Calculated properties

Q: What does optB86b-vdW give for a 4-layer-thick WS2 film with an AbA–CaC–AcA–CaC stacking pattern (site order: bottom to top, uppercase = anion) (remark: not checked against measurements)?
A: The mean electrostatic potential at layer 2's atoms minus layer 1's (from the bottom) is 63.9 mV, the mean electrostatic potential at layer 3's atoms minus layer 2's (from the bottom) is -0.2 mV and the mean electrostatic potential at layer 4's atoms minus layer 3's (from the bottom) is -7.2 mV.

Q: What does r2SCAN+rVV10 give for a 5-layer stack of MoS2 in AbA CaC BcB CaC AbA stacking (site order: bottom to top, uppercase = anion) (remark: not checked against measurements)?
A: The mean electrostatic potential at layer 2's atoms minus layer 1's (from the bottom) is 62.5 mV, the electron transfer upward from layer 1 to layer 2 is -1.78 ×10¹² cm⁻², the mean electrostatic potential at layer 3's atoms minus layer 2's (from the bottom) is 55.7 mV, the electron transfer upward from layer 2 to layer 3 is -1.79 ×10¹² cm⁻², the mean electrostatic potential at layer 4's atoms minus layer 3's (from the bottom) is -55.7 mV and the electron transfer upward from layer 3 to layer 4 is 1.79 ×10¹² cm⁻².

Q: What does optB86b-vdW give for a 3-layer stack of WSe2 in AbA BcB CbC stacking (sites lettered from the bottom, anions in capitals) (remark: not checked against measurements)?
A: The mean electrostatic potential at layer 2's atoms minus layer 1's (from the bottom) is -40.2 mV and the mean electrostatic potential at layer 3's atoms minus layer 2's (from the bottom) is -9.8 mV.

Q: What does rev-vdW-DF2 give for a 3-layer stack of InSe in AbbA CaaC AbbA stacking (site order: bottom to top, uppercase = anion) (remark: not checked against measurements)?
A: The mean electrostatic potential at layer 2's atoms minus layer 1's (from the bottom) is 29.3 mV and the mean electrostatic potential at layer 3's atoms minus layer 2's (from the bottom) is -29.3 mV.

Task: estimate the rev-vdW-DF2 with spin-orbit coupling result for a 5-layer stack of BN in Ab Ca Bc Cb Bc stacking (site order: bottom to top, uppercase = anion) (remark: not checked against measurements).
Answer: mean electrostatic potential at layer 2's atoms minus layer 1's (from the bottom) -108.2 mV, mean electrostatic potential at layer 3's atoms minus layer 2's (from the bottom) -137.0 mV, mean electrostatic potential at layer 4's atoms minus layer 3's (from the bottom) -3.7 mV and mean electrostatic potential at layer 5's atoms minus layer 4's (from the bottom) -28.6 mV

Task: estimate the rev-vdW-DF2 with spin-orbit coupling result for a 4-layer stack of MoSe2 in AbA BcB CaC AbA stacking (sites lettered from the bottom, anions in capitals) (remark: not checked against measurements).
Answer: mean electrostatic potential at layer 2's atoms minus layer 1's (from the bottom) -43.7 mV, mean electrostatic potential at layer 3's atoms minus layer 2's (from the bottom) -55.0 mV and mean electrostatic potential at layer 4's atoms minus layer 3's (from the bottom) -63.4 mV

Task: estimate the rev-vdW-DF2 result for a stack of α-In2Se3-type In2S3 (fourfold side down), α-In2Se3-type In2S3 (fourfold side up) and α-In2Se3-type In2S3 (fourfold side down) (bottom to top) in AbBcA BcAaB AbBcA stacking (site order: bottom to top, uppercase = anion) (remark: not checked against measurements).
Answer: mean electrostatic potential at layer 2's atoms minus layer 1's (from the bottom) 6.0 mV and mean electrostatic potential at layer 3's atoms minus layer 2's (from the bottom) -17.4 mV

Q: What does LDA give for a 5-layer stack of GaSe in AbbA BccB AbbA BccB AbbA stacking (site order: bottom to top, uppercase = anion) (remark: not checked against measurements)?
A: The mean electrostatic potential at layer 2's atoms minus layer 1's (from the bottom) is -22.3 mV, the mean electrostatic potential at layer 3's atoms minus layer 2's (from the bottom) is 35.1 mV, the mean electrostatic potential at layer 4's atoms minus layer 3's (from the bottom) is -35.1 mV and the mean electrostatic potential at layer 5's atoms minus layer 4's (from the bottom) is 22.3 mV.